Compound & Symmetry & System & Method & Remark & Result & experiment \\
\hline
C54-titanium disilicide & - & Ti-site Hf ($\mathrm{Hf_{Ti}}$), 1 out of 12 & r²SCAN & doubtful: it includes the strain energy of another functional's geometry & substitution energy 0.34 eV & - \\
Cd$_2$AgCCl & Pm, #6 & neutral Cd monovacancy ($\mathrm{V_{Cd}}$), 30-atom supercell & HSE06@PBE & - & calculated gap between filled and empty levels 0.873 eV & - \\
zinc-blende ZnSe(110) surface & - & film thickness 11.9 Å & PBE & doubtful: it includes the strain energy of another functional's geometry & surface energy 0.34 J/m² & surface energy 0.6 J/m² ((110) face, fracture energy, fracture experiments) \\
B2 FeTi(110) surface & - & film thickness 12.4 Å & LDA & - & calculated band gap 0.00 eV & bulk FeTi (CsCl type, Pm-3m): band gap 0 eV (a metal, no gap) \\
Ru2GeSi & P21 & - & PBEsol & without LO-TO splitting & highest zone-center phonon frequency 424 cm⁻¹ & - \\
MoW$_2$S$_6$ & Cm, #8 & sheet, N = 2 layers & PBE+D3(BJ) & - & cleavage energy 0.56 J/m² & - \\
TaVN & P4/nmm & neutral V-on-Ta antisite, 24-atom cell & LDA & - & density of states within about 0.4 eV of the Fermi level 0.536 states/eV per atom & - \\
dinickel silicide (Ni$_2$Si) & Pnma, #62 & (010) facet, film thickness 5.6 Å & PBEsol & - & mean distance to the nearest neighbour 2.286 Å; distance between the film's outermost nuclei 3.851 Å; shortest distance between two atoms 2.260 Å & - \\
BiTlCl$_4$ & Cmmm, #65 & - & PBEsol & - & lattice constant a 9.807 Å; lattice constant b 10.07 Å; lattice constant c 4.149 Å; density 4.500 g/cm³; mean distance to the nearest neighbour 2.758 Å; shortest distance between two atoms 2.654 Å & - \\
lanthanum yttrium oxide (LaYO$_3$) & C2/m, #12 & (001) facet, film thickness 11.4 Å & vdW-DF-C09 & - & ionization potential 4.93 eV & - \\
NbTiHfN$_3$(010) surface & Imm2, #44 & film thickness 8.7 Å & LDA & - & calculated band gap 0.00 eV & - \\
ZrTi$_3$CrN$_5$(110) surface & I4mm, #107 & film thickness 6.4 Å & r²SCAN & - & net magnetic moment 0.28 μB per atom & - \\